Computed values

At the r2SCAN level, glassy Si0.39Sb0.19Te0.11Se0.31 (remark: a learned potential made the glass) shows a static dielectric constant ε0 of 13.6.
According to r2SCAN+rVV10, glassy Sn0.69Zn0.31O1.69 (remark: a learned potential made the glass) has a density ρ of 6.309 g cm⁻³, a Young's modulus E of 118 GPa, a ⟨CN_cation⟩ of 5.42, an average distance between bonded atoms of 2.048 Å and a ΔEf of -1.71 eV atom⁻¹.